Compound	Case	Functional	Remark	Result
an isolated pair of neutral V and Kr atoms	lowest electronic state found, head-on collision, by centre-of-mass energy	scalar-relativistic r²SCAN	not checked against measurements; r2SCAN's free V atom has a configuration that isn't the lowest in CCSD(T)	r_min(E = 1 eV) 2.185 angstrom; r_min(E = 3 eV) 1.938 angstrom; r_min(E = 10 eV) 1.645 angstrom; r_min(E = 30 eV) 1.363 angstrom; r_min(E = 100 eV) 1.056 angstrom; r_min(E = 300 eV) 0.807 angstrom
Cl + Bi system (two neutral atoms in free space)	lowest-lying state found, central collision (b = 0), energy in the centre-of-mass frame	scalar-relativistic MP2	not checked against measurements	r_min(E = 300 eV) 0.876 angstrom; r_min(E = 1000 eV) 0.629 angstrom; r_min(E = 3000 eV) 0.4377 angstrom